r2SCAN+rVV10 gives the etch step *Hf + *OH + HF(g) + H2O(g) → *Hf-F + H2O(g) + H2O(g) (HF turning OH into H2O, with H2O as the proton's relay) on aminated (001) monoclinic HfO2 covered by 3.8 bridging NH2 and 3.8 bridging OH per square nanometre (1.06 nm² cell) (remark: the surface is metastable, as it has a lower form) an O–Hf distance at the saddle point, longer of two bonds broken by the reaction of 2.27 Å and a lower bound on the magnitude of the transition-state imaginary frequency of 598 cm⁻¹.